Computed values

With r2SCAN on HSE06 geometries, we obtain for the complex formed by a scandium-for-aluminum substitution and a boron-for-aluminum substitution in wurtzite AlN (charge +1, spin 1/2, about Cs symmetry, nucleus: Al with 4 N at 1.86 to 1.89 Å, 1.89 Å from the atom with the most spin, mean of 2 alike) (remark: the isotropic part lacks core polarization) an a$_{iso}$(²⁷Al) of -27.6 MHz and a ²⁷Al anisotropic hyperfine constant b (A∥ = a + 2b) of 1.05 MHz.